When a (010) film of Au4AgSn (about 13 Å thick (on the ordered crystal's own axes)) is calculated with sX-LDA (remark: doubtful), the density of states within about 0.2 eV of the Fermi level is 0.282 states/eV per atom.
We ran DFT (PBEsol) on the (10-10) surface of WCoGe (space group P-62m) (10.4 Å film) (remark: doubtful: the cells may differ in a second way, such as a distortion that only some of them made, so their differences needn't come from the stated change) and found that its density of states within about 0.2 eV of the Fermi level is 0.871 states/eV per atom, its spin polarisation near the Fermi level is 13.98 % and its largest spin moment on one atom is 0.226 μB.